First-principles data

## (110) AgLaY<sub>4</sub> surface in P4/mmm, tetragonal, 10.1-Å-thick slab
PBEsol results
electronic density of states near the Fermi level (within about 0.2 eV): 1.431 states/eV per atom

## (10-10) CoNbP surface in P-62m, hexagonal, 10.4-Å-thick slab
HISS results
electronic density of states near the Fermi level (within about 0.2 eV): 0.496 states/eV per atom

## Hf6Sb2As in P-62m, (10-10) surface, 19.4 Å film
r2SCAN results
remark: doubtful: the cells may differ in a second way, such as a distortion that only some of them made, so their differences needn't come from the stated change
electronic density of states near the Fermi level (within about 0.2 eV): 0.612 states/eV per atom

## As<sub>3</sub>BGa<sub>3</sub>N in Cm, monoclinic
PBEsol results
electronic density of states near the Fermi level (within about 0.2 eV): 0.108 states/eV per atom

## Al<sub>4</sub>CuNiRu<sub>2</sub> in I4mm, tetragonal
HSE12s results
electronic density of states near the Fermi level (within about 0.2 eV): 0.201 states/eV per atom

## HfZr2C3 in P-3m1, (10-10) surface, 14.2 Å film
PBEsol results
electronic density of states near the Fermi level (within about 0.2 eV): 0.376 states/eV per atom

## La2IrPd in P21/m, (010) surface, 8.7 Å film
PBEsol results
electronic density of states near the Fermi level (within about 0.2 eV): 0.709 states/eV per atom

## (100) MoNbW<sub>4</sub> surface in C2/m, monoclinic, 15.5-Å-thick slab
SG4 results
electronic density of states near the Fermi level (within about 0.2 eV): 0.585 states/eV per atom

## AlCu<sub>2</sub>Ti in P6<sub>3</sub>/mmc, hexagonal
LDA results
electronic density of states near the Fermi level (within about 0.2 eV): 0.440 states/eV per atom

## MgSn<sub>2</sub> in C2/m, monoclinic
PBEsol results
electronic density of states near the Fermi level (within about 0.2 eV): 0.440 states/eV per atom

## Ba<sub>2</sub>CaSr<sub>6</sub> in C2/m, monoclinic
HSE06 results
electronic density of states near the Fermi level (within about 0.2 eV): 1.091 states/eV per atom

## (110) CoH<sub>6</sub>LaSr surface in F-43m, cubic, 7.7-Å-thick slab
PBEsol results
electronic density of states near the Fermi level (within about 0.2 eV): 0.387 states/eV per atom
DOS spin polarization near E<sub>F</sub>: 43.54 %
largest single-site spin moment (m<sub>max</sub>): 0.279 μB

## (001) Al<sub>12</sub>Cr surface in Im-3, cubic, 11.2-Å-thick slab
r2SCAN results
electronic density of states near the Fermi level (within about 0.2 eV): 0.416 states/eV per atom

## (11-20) Al<sub>5</sub>Ga surface in P-6m2, hexagonal, 7.1-Å-thick slab
HSE06 results
remark: doubtful
electronic density of states near the Fermi level (within about 0.2 eV): 0.453 states/eV per atom

## (0001) Co<sub>4</sub>Fe surface in R-3m, rhombohedral, 12.0-Å-thick slab
PBEsol results
electronic density of states near the Fermi level (within about 0.2 eV): 1.041 states/eV per atom
DOS spin polarization near E<sub>F</sub>: -74.27 %
largest single-site spin moment (m<sub>max</sub>): 2.638 μB

## (100) Au<sub>2</sub>CaZn<sub>5</sub> surface in Immm, orthorhombic, 9.5-Å-thick slab
vdW-DF3-opt2 results
electronic density of states near the Fermi level (within about 0.2 eV): 0.444 states/eV per atom

## (001) AgSr<sub>8</sub> surface in I4/mmm, tetragonal, 6.6-Å-thick slab
r2SCAN results
electronic density of states near the Fermi level (within about 0.2 eV): 1.129 states/eV per atom

## (11-20) Au<sub>2</sub>Cu<sub>3</sub>InSn<sub>6</sub> surface in R-3, rhombohedral, 3.7-Å-thick slab
r2SCAN results
remark: doubtful
electronic density of states near the Fermi level (within about 0.2 eV): 0.328 states/eV per atom

## (11-20) AsCaPt surface in P-6m2, hexagonal, 8.4-Å-thick slab
PBEsol results
electronic density of states near the Fermi level (within about 0.2 eV): 0.536 states/eV per atom

## CaGaScZn, (110) film, ca. 7 Å thick, outermost calcium exchanged for lanthanum
HSE06 results
electronic density of states near the Fermi level (within about 0.2 eV): 0.557 states/eV per atom

## CoNiAs in Pnma, (010) surface, 7.0 Å film
v2-sregTM results
electronic density of states near the Fermi level (within about 0.2 eV): 0.717 states/eV per atom

## (100) SScSe surface in P2<sub>1</sub>, monoclinic, 11.0-Å-thick slab
r2SCAN results
remark: doubtful: the cell's symmetry or starting geometry may have kept it from a lower structure
electronic density of states near the Fermi level (within about 0.2 eV): 0.067 states/eV per atom

## (101) CuGa<sub>4</sub>Pt surface in P4/mmm, tetragonal, 13.5-Å-thick slab
PBEsol results
electronic density of states near the Fermi level (within about 0.2 eV): 0.389 states/eV per atom

## CrMoN<sub>4</sub>W<sub>2</sub> in P-6m2, hexagonal
HSEsol results
electronic density of states near the Fermi level (within about 0.2 eV): 0.391 states/eV per atom